At the r²SCAN+rVV10 level, 1T-tantalum diselenide (space group P3̄m1, trigonal) shows a magnetic moment of 0.00 Bohr magnetons per atom.
At the r²SCAN level, SrMg₂H₆ (space group P4/mmm, tetragonal) shows a magnetic moment of 0.00 Bohr magnetons per atom.
At the rev-vdW-DF2 level, Y₂NBr₂ (space group R3̄m, rhombohedral) shows a magnetic moment of 0.00 Bohr magnetons per atom.
At the r²SCAN+rVV10 level, niobium oxytrifluoride (space group Imm2, orthorhombic) shows a magnetic moment of 0.00 Bohr magnetons per atom.
According to r²SCAN, Pt₃B (space group Cm, monoclinic) has a magnetic moment of 0.00 Bohr magnetons per atom.
According to PBEsol, Ho₃Ru₂Pt (space group P3̄m1, trigonal) (remark: 4f moments left out) has a magnetic moment of 0.00 Bohr magnetons per atom.
At the r²SCAN level, La₂SF₄ (space group R3̄m, rhombohedral) shows a magnetic moment of 0.00 Bohr magnetons per atom.
At the r²SCAN level, BePtF6 (space group R-3) shows a magnetic moment of 0.00 Bohr magnetons per atom.